Calculated properties

| Compound | Symmetry | Case | Theory | Volume per atom [Å³/atom] |
|---|---|---|---|---|
| rhombohedral In<sub>5</sub>Ga<sub>2</sub>NAs<sub>6</sub> | R3m, #160 | - | DFT (PBEsol) | 24.7 |
| Co2NiCu2 | Imm2 | -0.5% biaxial strain in the (010) plane | MACE-MPA-0 (machine-learned potential) | 11.3 |
| orthorhombic Sr<sub>2</sub>Zn<sub>3</sub>O<sub>5</sub> | Immm, #71 | P = 4 GPa | rigid-ion Morse (force field) | 12.4 |
| orthorhombic Pb<sub>2</sub>ZrTiO<sub>6</sub> | Pmm2, #25 | - | MACE-MPA-0+D3(BJ) (machine-learned potential) | 14.0 |
| InGa5N6 | P3m1 | - | DFT (PBEsol) | 12.0 |
| Zn5STe4 | R3m | - | MACE-MPA-0 (machine-learned potential) | 28.0 |
| hexagonal NiAgIn | P6<sub>3</sub>/mmc, #194 | - | MACE-MPA-0 (machine-learned potential) | 17.1 |
| IrPtCu6 | P-6m2 | - | MACE-MPA-0 (machine-learned potential) | 12.8 |